r2SCAN+rVV10 run on Ag3AsO4 (silver arsenate) (space group #121) finished: formation energy = -0.72 eV per atom; vs expt.: Ag3AsO4 (P-43n): formation enthalpy -634.3 kJ/mol (298 K)
r2SCANh run on Na3Li3OS2 (space group I-4m2) finished: formation energy = -1.37 eV per atom
r2SCAN+rVV10 run on Ti3C2F2 (space group #164) finished: formation energy = -2.05 eV per atom
r2SCAN run on Ti4CN3 (space group #221) finished: formation energy = -1.73 eV per atom
r2SCAN+rVV10 run on NaCaGaN2 (space group #46) finished: formation energy = -0.61 eV per atom
r2SCAN+rVV10 run on RbCu2AuTe2 (space group #12) finished: formation energy = -0.38 eV per atom
r2SCAN+rVV10 run on KAg3Cu2S3 (space group #193) finished: formation energy = -0.40 eV per atom
r2SCAN+rVV10 run on Eu2GeS4 (space group P21) finished: formation energy = -1.62 eV per atom